Calculated properties

crystal & symmetry & system & theory & remark & result \\
\hline
Zn$_{2}$NiIr$_{2}$OsTa$_{2}$ & #21 & - & r²SCAN & - & D(E) averaged from about 0.4 eV below to about 0.4 eV above E$_{F}$ 0.403 states/eV per atom \\
HfSc$_{2}$ZnO$_{6}$ & #187 & - & SevenNet-l3i5 (machine-learned potential) & - & V/N 12.4 Å³ per atom \\
Ni$_{4}$IrW & #216 & - & r²SCAN & - & lattice constant a 6.539 angstrom; ρ 14.51 g/cm3; average nearest-neighbor distance 2.445 angstrom; min. Ni–1NN distance 2.312 angstrom; first-shell Ni bond distance (max.) 2.312 angstrom \\
TiRbBr$_{3}$ & #194 & - & MN15-L & - & D(E) averaged from about 0.2 eV below to about 0.2 eV above E$_{F}$ 0.452 states/eV per atom; spin polarization near E$_{F}$ 100 %; maximum local spin moment 1.549 μ_B \\
W2Ru5 & R-3m & - & r²SCAN+SOC & - & D(E) averaged from about 0.2 eV below to about 0.2 eV above E$_{F}$ 1.081 states/eV per atom \\
Al$_{6}$RuCo & #160 & - & SevenNet-0 (machine-learned potential) & without LO-TO splitting & highest phonon wavenumber at q = 0 (without LO–TO splitting) 406 cm⁻¹ \\
ordered Cd$_{0.6}$Zn$_{0.4}$Te & #8 & +1.6% isotropic strain within the (100) plane & PET-OMAD-S (machine-learned potential) & - & V/N 32.1 Å³ per atom \\
In$_{3}$Ca & #221 & - & LDA & - & arithmetic mean of the Voigt and Reuss shear moduli 27.27 GPa; Young's modulus E in the Hill approximation 69.48 GPa; elastic constant C$_{11}$ 80.40 GPa; elastic constant C$_{12}$ 36.71 GPa; elastic constant C$_{44}$ 31.62 GPa; ν (Hill average) 0.274 \\
Pb$_{6}$STe$_{5}$ & #12 & +2% isotropic strain within the (010) plane & vdW-DF3-opt2 & - & directionally averaged hole effective mass (harmonic mean) 0.155 m0 \\
Al$_{3}$PtNi$_{2}$ & #65 & - & r²SCAN+rVV10 & - & D(E) averaged from about 0.2 eV below to about 0.2 eV above E$_{F}$ 0.378 states/eV per atom \\
V3ZrS3Se5 & Cm & on the lattice of Hf3ZrS3Se5 & PBEsol+DMFT & - & computed band-gap energy 0.00 eV \\
GaPd$_{6}$Ba$_{2}$As & #166 & uniaxial strain ∥ [0001]: -1% & HSE06 & - & V/N 22.0 Å³ per atom \\
InGaCuPt & #216 & - & r²SCAN & - & V/N 15.8 Å³ per atom \\
TlSe-type InGaSe2 & I4/mcm & - & r²SCAN & - & V/N 26.1 Å³ per atom \\
Pt$_{3}$Rh & #221 & - & HSE06 & without LO-TO splitting & highest phonon wavenumber at q = 0 (without LO–TO splitting) 210 cm⁻¹ \\
GaZnAgS$_{3}$ & #8 & +2% biaxial strain in (001), no Poisson relaxation & HSE06 & - & computed E$_{g}$^dir 1.829 eV \\